Simulation summary

Q: What does r²SCAN+rVV10//rev-vdW-DF2 give for the reaction Me-amd* → CH3NC(CH3)NCH2* + H* on Ru(10-15) precovered with 17.7 Si per nm² (1.35 nm² cell, Me-amd: N,N'-dimethylacetamidinate) (remark: the same calculation in rev-vdW-DF2 missed its lab check on clean surfaces' barriers; the surface itself rearranges; the layer rearranges into a lower form than its reference; the layer is metastable; a lower path, on which other bonds change too, may exist)?
A: The forward activation barrier from the adsorbed reactant is 1.70 eV.